Formula; Method; Remark; Relative energy of substitutional Co, referenced to the most stable Co state there [eV]; Energy of the Co_Cu–V_Cu pair relative to the most stable Co state there [eV]
Co diffusion in bulk Cu; RPBE+D4; the same calculation in r2SCAN missed its lab check; 0.00; 1.70